DFT results

At the optB88-vdW level, CuInSTe (R3m, No. 160) shows a density of states within about 0.2 eV of the Fermi energy of 0.318 states/eV per atom.

According to rVV10, C₃₀H₁₅IN₉ (P1, No. 1) (2 GPa) has a highest spin magnetic moment among all atomic sites of 0.012 μB.

According to DFT (PBEsol), BaSnZrTiO6 (P4mm) has an average volume per atom of 13.7 A^3/atom.

According to DFT (PBEsol), B5PAs3Sb (R3m) (-0.5% biaxial strain in the (0001) plane) has a calculated Eg (direct) of 1.534 eV.

According to DFT (r2SCAN), PbPo (lead polonide) (F4̄3m, No. 216) has an electron effective mass of 0.49 m0.

At the hybrid DFT (HSE06) level, CsAlSe₂ (C2/c, No. 15) shows a Debye temperature from elastic wave velocities of 134.1 K.

At the DFT (PBEsol) level, In2B2PAs3 (Cm) shows an average volume per atom of 19.4 A^3/atom.

According to PET-MAD-S 1.6 (machine-learned potential), ordered SrPd₂As₁.₅Sb₀.₅ (P4̄m2, No. 115) has an E_form of -0.82 eV atom⁻¹.

According to DFT (r2SCAN), ordered ZrSe₀.₅S₀.₅ (C2/c, No. 15) has a density of states within about 0.4 eV of the Fermi energy of 0.574 states/eV per atom.

According to SevenNet-0 (machine-learned potential), Mg₃LuSc₂N₃O₃ (C2/m, No. 12) has a bulk modulus B of 164 GPa.

At the TM level, CoRu₅Sn₆ (C2/m, No. 12) (+2.4% (001) biaxial strain) (remark: doubtful) shows a density of states within about 0.4 eV of the Fermi energy of 0.973 states/eV per atom, a degree of spin polarisation around EF of -12.89 % and a highest spin magnetic moment among all atomic sites of 1.435 μB.

According to rev-vdW-DF2, CIn4Cl6O (R3m) has an E_form of -0.82 eV atom⁻¹.

At the hybrid DFT (HSE06) level, KZnN₃O₆ (R3, No. 146) (lattice fixed to that of KCdN₃O₆) shows a calculated band gap of 4.15 eV.

According to DFT (PBEsol), Sr2TeSeV4O16 (C2/m) (+1.5% uniaxial strain along [100]) has an average volume per atom of 15.3 A^3/atom.

At the DFT (PBEsol) level, Ru₄Mo₃ (I4/mmm, No. 139) shows a density of states within about 0.2 eV of the Fermi energy of 1.321 states/eV per atom.

At the HISS level, La₂Zn₃Si (Fmmm, No. 69) shows a calculated band gap of 0.00 eV.

At the rVV10 level, ordered WZrSe₁.₅Te₂.₅ (P3m1, No. 156) shows a density of states within about 0.4 eV of the Fermi energy of 0.432 states/eV per atom.

At the DFT (r2SCAN) level, LuTlSe₂ (R3̄m, No. 166) shows an average volume per atom of 28.1 A^3/atom.

According to hybrid DFT (HSE06), Fe₇Pd₉ (I4/mmm, No. 139) (+0.5% (110) biaxial strain) (remark: not the ground state) has a density of states within about 0.4 eV of the Fermi energy of 0.197 states/eV per atom, a degree of spin polarisation around EF of 8.93 % and a highest spin magnetic moment among all atomic sites of 3.552 μB.

At the DFT (r2SCAN) level, BaSrYTaO₆ (I4̄, No. 82) (remark: doubtful) shows an electron effective mass of 0.86 m0.

According to DFT (r2SCAN), AuH (P6₃mc, No. 186) (remark: doubtful) has a calculated band gap of 0.00 eV.

According to DFT (r2SCAN), Cs₂CaPbBr₆ (Fm3̄m, No. 225) has a hole conductivity effective mass (directional harmonic mean) of 1.184 m0.

According to MACE-MPA-0 (machine-learned potential), Hg3Pb2S2Te3 (Cm) (remark: without LO-TO splitting) has a highest Γ-point phonon frequency of 249 cm-1.

At the mBEEF level, ordered Hf₀.₂₅Zr₀.₇₅CoPtIn (P4̄3m, No. 215) shows a net magnetic moment μ of 0.49 μB/atom.